Calculated properties

AlYSi [Cmcm], at the lattice parameters of YAlGe | PBEsol | density of states within about 0.2 eV of the Fermi energy 0.284 states/eV per atom